Crystal; System; Theory; Remark; ΔE relative to the polar phase [meV per 8-atom cell]
an NbOI2-type monolayer of TiOF2; in a form with no polar shift, on the polar form's lattice; r²SCAN+rVV10; "not checked against measurements; the polar form is unstable"; 205.00
an NbOI2-type monolayer of NbOBr2; at +2% strain along the halogen-bridged axis with the other axis held, in a form with no polar shift, on the polar form's lattice; DFT (LDA); "not checked against measurements; it has no polar well"; 0.0